{"compound": "SiHBr* → SiH* + Br* on the Si-terminated NbSi2(10-12) surface", "method": "harmonic transition-state theory on r2SCAN+rVV10//rev-vdW-DF2", "remark": "the same calculation in rev-vdW-DF2 missed its lab check on barriers; an earlier saddle may be higher", "log10 k_fwd (s⁻¹) at 200 °C": 8.0, "log10 k_fwd (s⁻¹) at 300 °C": 8.8, "log10 k_fwd (s⁻¹) at 400 °C": 9.4, "log10 of the reverse rate coefficient in s⁻¹ per surface site at 300 °C, for unit coverages of the reacting species": 3.0}
{"compound": "elementary step CHCHCCH2O* + O* → CCHCCH2O* + OH* on Ru(10-11)", "method": "harmonic transition-state theory on r2SCAN+rVV10//rev-vdW-DF2", "remark": "the same calculation in rev-vdW-DF2 missed its lab check on barriers", "log10 of the site-normalized forward rate constant in s⁻¹ at unit coverages, 200 °C": -0.5, "log10 of the site-normalized forward rate constant in s⁻¹ at unit coverages, 300 °C": 1.9, "log10 of the site-normalized forward rate constant in s⁻¹ at unit coverages, 400 °C": 3.6, "log10 of the reverse rate coefficient in s⁻¹ per surface site at 300 °C, for unit coverages of the reacting species": 4.7}
{"compound": "bond-breaking step MoO2Br2* → MoO2Br* + bromine adatom on molybdenum (110) with a preadsorbed NH density of 7.1 nm⁻²", "system": "A = 1.12 nm²", "method": "harmonic transition-state theory on optB88-vdW//rev-vdW-DF2", "remark": "the same calculation in rev-vdW-DF2 missed its lab check on clean surfaces' barriers; the layer rearranges into a higher form than its reference, and a lower one may exist; the layer has a lower arrangement that the search missed; the search may have missed a lower arrangement of the layer; may be too fast, as any rise to the separated fragments isn't counted", "log10 k_fwd (s⁻¹) at 200 °C": 5.8, "log10 k_fwd (s⁻¹) at 300 °C": 7.0, "log10 k_fwd (s⁻¹) at 400 °C": 7.8}
{"compound": "Ir(CO)3* fragmentation step giving Ir(CO)2* + CO* on an Ir(111) slab", "method": "harmonic transition-state theory on r2SCAN+rVV10//rev-vdW-DF2", "remark": "the same calculation in rev-vdW-DF2 missed its lab check on barriers", "log10 k_fwd (s⁻¹) at 200 °C": 12.0, "log10 k_fwd (s⁻¹) at 300 °C": 12.2, "log10 k_fwd (s⁻¹) at 400 °C": 12.3, "log10 of the reverse rate coefficient in s⁻¹ per surface site at 300 °C, for unit coverages of the reacting species": 8.9}
{"compound": "CoSi2(111) surface reaction SiIN(C(CH3)(NCH(CH3)2))(CH(CH3)2) → iPr-amd + SiI (Si termination, all species adsorbed)", "system": "iPr-amd: N,N'-diisopropylacetamidinate", "method": "harmonic transition-state theory on RPBE//rev-vdW-DF2", "log10 k_fwd (s⁻¹) at 200 °C": -2.0, "log10 k_fwd (s⁻¹) at 300 °C": 0.5, "log10 k_fwd (s⁻¹) at 400 °C": 2.3, "log10 of the reverse rate coefficient in s⁻¹ per surface site at 300 °C, for unit coverages of the reacting species": 1.3}
{"compound": "surface reaction cyclo[C(CH2CH3)(O)CHCHCHCH](ads) → cyclo[C(CH2CH3)(O)CHCCHCH](ads) + H(ads) on Rh(211)", "method": "harmonic transition-state theory on rev-vdW-DF2", "remark": "this method missed its lab check on barriers", "log10 k_fwd (s⁻¹) at 200 °C": 5.8, "log10 k_fwd (s⁻¹) at 300 °C": 7.1, "log10 k_fwd (s⁻¹) at 400 °C": 8.0, "log10 of the reverse rate coefficient in s⁻¹ per surface site at 300 °C, for unit coverages of the reacting species": 7.5}
{"compound": "Mo(NH2)(PF3)3* → Mo(NH)(PF3)3* + H* on the Mo/N-terminated β-Mo2N(001) surface", "method": "harmonic transition-state theory on RPBE//rev-vdW-DF2", "log10 k_fwd (s⁻¹) at 200 °C": -0.7, "log10 k_fwd (s⁻¹) at 300 °C": 1.7, "log10 k_fwd (s⁻¹) at 400 °C": 3.4, "log10 of the reverse rate coefficient in s⁻¹ per surface site at 300 °C, for unit coverages of the reacting species": 3.6}
{"compound": "the reaction CH3N(CH3)CH2CHN(CH3)CH3* → CH3N(CH3)CHCHN(CH3)CH3* + H* on Ni-terminated δ-Ni2Si(100) (axes b < a < c)", "method": "harmonic transition-state theory on r2SCAN+rVV10//rev-vdW-DF2", "remark": "the same calculation in rev-vdW-DF2 missed its lab check on barriers", "log10 k_fwd (s⁻¹) at 200 °C": 4.6, "log10 k_fwd (s⁻¹) at 300 °C": 6.2, "log10 k_fwd (s⁻¹) at 400 °C": 7.4, "log10 of the reverse rate coefficient in s⁻¹ per surface site at 300 °C, for unit coverages of the reacting species": 6.2}
{"compound": "surface dissociation step CH2* + * → CH* + H* on Co/Si-terminated CoSi(100)", "method": "harmonic transition-state theory on optB88-vdW//rev-vdW-DF2", "remark": "the same calculation in rev-vdW-DF2 missed its lab check on barriers", "log10 k_fwd (s⁻¹) at 200 °C": 6.8, "log10 k_fwd (s⁻¹) at 300 °C": 7.9, "log10 k_fwd (s⁻¹) at 400 °C": 8.7, "log10 of the reverse rate coefficient in s⁻¹ per surface site at 300 °C, for unit coverages of the reacting species": 9.5}
{"compound": "SiF2* → SiF* + F* on the Si-terminated Mo3Si(110) surface", "method": "harmonic transition-state theory on optB88-vdW//rev-vdW-DF2", "remark": "the same calculation in rev-vdW-DF2 missed its lab check on barriers", "log10 k_fwd (s⁻¹) at 200 °C": 5.4, "log10 k_fwd (s⁻¹) at 300 °C": 6.6, "log10 k_fwd (s⁻¹) at 400 °C": 7.4, "log10 of the reverse rate coefficient in s⁻¹ per surface site at 300 °C, for unit coverages of the reacting species": 8.3, "log10 of the reaction probability per gas-surface collision at 300 °C": 0.0}
{"compound": "C2H4* decomposition to 2 CH2* over Si-terminated IrSi(011) in the b < a < c axis convention", "method": "harmonic transition-state theory on RPBE//rev-vdW-DF2", "log10 k_fwd (s⁻¹) at 200 °C": -3.1, "log10 k_fwd (s⁻¹) at 300 °C": -0.3, "log10 k_fwd (s⁻¹) at 400 °C": 1.7, "log10 of the reverse rate coefficient in s⁻¹ per surface site at 300 °C, for unit coverages of the reacting species": 2.8, "log10 of the reaction probability per gas-surface collision at 300 °C": -13.7}
{"compound": "the reaction SiH2Br* → SiH2* + Br* on Si/Ti-terminated C54-TiSi2(131) (axes a < b < c)", "method": "harmonic transition-state theory on r2SCAN+rVV10//rev-vdW-DF2", "remark": "the same calculation in rev-vdW-DF2 missed its lab check on barriers", "log10 k_fwd (s⁻¹) at 200 °C": 12.3, "log10 k_fwd (s⁻¹) at 300 °C": 12.3, "log10 k_fwd (s⁻¹) at 400 °C": 12.4, "log10 of the reverse rate coefficient in s⁻¹ per surface site at 300 °C, for unit coverages of the reacting species": 3.0}
{"compound": "decomposition of SiF2N(CH3)2* to N(CH3)2* + SiF2* on the Si-terminated (10-11) facet of hexagonal-phase MoSi2", "method": "harmonic transition-state theory on RPBE//rev-vdW-DF2", "log10 k_fwd (s⁻¹) at 200 °C": 6.1, "log10 k_fwd (s⁻¹) at 300 °C": 7.3, "log10 k_fwd (s⁻¹) at 400 °C": 8.2, "log10 of the reverse rate coefficient in s⁻¹ per surface site at 300 °C, for unit coverages of the reacting species": 5.9}
{"compound": "surface dissociation step AlH2F* + * → AlHF* + H* on Al/Ni-terminated NiAl(110)", "method": "harmonic transition-state theory on optB88-vdW//rev-vdW-DF2", "remark": "the same calculation in rev-vdW-DF2 missed its lab check on barriers", "log10 k_fwd (s⁻¹) at 200 °C": 12.4, "log10 k_fwd (s⁻¹) at 300 °C": 12.6, "log10 k_fwd (s⁻¹) at 400 °C": 12.7, "log10 of the reverse rate coefficient in s⁻¹ per surface site at 300 °C, for unit coverages of the reacting species": 11.8, "log10 of the reaction probability per gas-surface collision at 300 °C": 0.0}
{"compound": "elementary step Ir(CH3C(CH2)CH3)(CO)3* → Ir(CO)3* + CH3C(CH2)CH3* over Al–Ir-terminated IrAl(110)", "method": "harmonic transition-state theory on rev-vdW-DF2", "remark": "this method missed its lab check on barriers; no saddle, and the path may rise further", "log10 k_fwd (s⁻¹) at 200 °C": 11.4, "log10 k_fwd (s⁻¹) at 300 °C": 11.7, "log10 k_fwd (s⁻¹) at 400 °C": 11.9, "log10 of the reverse rate coefficient in s⁻¹ per surface site at 300 °C, for unit coverages of the reacting species": 7.2}
{"compound": "the reaction CH3* → CH2* + H* on Al-terminated θ-CuAl2(001) precovered with 8.2 CH3 per nm²", "system": "1.46 nm² cell", "method": "harmonic transition-state theory on RPBE//rev-vdW-DF2", "remark": "the surface itself rearranges; the layer rearranges into a higher form than its reference, and a lower one may exist", "log10 k_fwd (s⁻¹) at 200 °C": -3.9, "log10 k_fwd (s⁻¹) at 300 °C": -1.0, "log10 k_fwd (s⁻¹) at 400 °C": 1.1, "log10 of the reverse rate coefficient in s⁻¹ per surface site at 300 °C, for unit coverages of the reacting species": 0.0}